| Compound | Space group | Functional | Volume [Å³ per atom] |
|---|---|---|---|
| tetragonal Os6AlSi | P4/mmm, No. 123 | r2SCAN+rVV10 | 13.8 |